formula; space group; case; theory; atomic volume [Å³/atom]
hexagonal AsBGaN; P-6m2, hexagonal; at 1.5 GPa; r²SCAN+D3(BJ); 16